Simulation summary

We ran r²SCAN+D3(BJ) on a 2D form of Nb1 S3 Se1 W1 (No. 11) (2-layer) and found that its D(E) averaged from about 0.2 eV below to about 0.2 eV above E_F is 0.396 states/eV per atom.